According to r²SCAN, an interstitial O2 molecule in amorphous InGaZnO4 of low density (4.75 g/cm³) (remark: a learned potential made the glass; not checked against measurements, and a related check on crystals missed) has a SD of ε(0/-2) over sites next to voids of 0.15 eV, a SD of ε(0/-1) over sites next to voids of 0.18 eV and a SD of ε(-1/-2) over sites next to voids of 0.20 eV.